{"compound": "WHfSi2O8", "space_group": "Pm, monoclinic", "method": "DFT (PBE)", "remark": "doubtful", "average DOS within approximately ±0.4 eV of the Fermi level [states/eV per atom]": 0.250}